Simulation summary

We ran r²SCAN+rVV10 on Sn5Te6 (R-3m, No. 166) and found that its mean Bader charge (Sn) is 0.68 e and its mean Bader charge (Te) is -0.56 e. We ran r²SCAN on TlBC4N4 (I4_1/a, No. 88) and found that its mean Bader charge (Tl) is 0.88 e, its mean Bader charge (B) is 2.13 e, its mean Bader charge (C) is 0.59 e and its mean Bader charge (N) is -1.35 e. We ran r²SCAN on La2PdCu (Amm2) and found that its mean Bader charge (La) is 1.28 e, its mean Bader charge (Pd) is -1.47 e and its mean Bader charge (Cu) is -1.08 e. When Zr2Mn3Al (P6_3/mmc, No. 194) is calculated with r²SCAN, the mean Bader charge (Zr) is 1.12 e, the mean Bader charge (Mn) is -0.71 e and the mean Bader charge (Al) is -0.12 e.